Calculated properties

Ge by GFN1-xTB (tight binding) → density of states within about 0.4 eV of the Fermi energy 0.079 states/eV per atom
AuGaSb₂Te₅ (P3m1, No. 156), Va_Au⁰ defect, supercell size: 36 atoms by DFT-PBE → density of states within about 0.4 eV of the Fermi energy 0.418 states/eV per atom
Ir3CoCu2Al6 (Amm2) by DFT-PBE → density of states within about 0.4 eV of the Fermi energy 0.352 states/eV per atom
HfRu₂Si₂Sr (P4mm, No. 99) by DFT-PBEsol → density of states within about 0.4 eV of the Fermi energy 0.666 states/eV per atom
Co₂Sc₂SiSn (Fmm2, No. 42) by DFT-PBE → density of states within about 0.4 eV of the Fermi energy 0.920 states/eV per atom, spin polarization near the Fermi level 4.86 %, maximum site-projected spin moment 0.051 μ_B
Hf₃N₆Ti₂Zr (P1̄, No. 2) by DFT (LDA) → density of states within about 0.4 eV of the Fermi energy 0.369 states/eV per atom
Ge3C (P63mc), neutral C interstitial, 32-atom cell by GFN1-xTB (tight binding) → density of states within about 0.4 eV of the Fermi energy 0.282 states/eV per atom
ReSiTi (P6̄2m, No. 189), Va_Ti⁰ defect, supercell size: 27 atoms by WC → density of states within about 0.4 eV of the Fermi energy 0.508 states/eV per atom